First-principles data

## huntite-type GdFe$_{3}$B$_{4}$O$_{12}$
PBE0 results
theoretical bandgap: 4.5 eV

## Li$_{2}$MoO$_{6}$Te in P2$_{1}$/c, No. 14
HSE06+D3 results
theoretical bandgap: 4.2 eV

## Ca4PrO(BO3)3 in Cm
PBE+D3 results
remark: 4f levels left out
theoretical bandgap: 4.5 eV

## smithsonite (ZnCO3) in R-3c
MS2 results
theoretical bandgap: 4.1 eV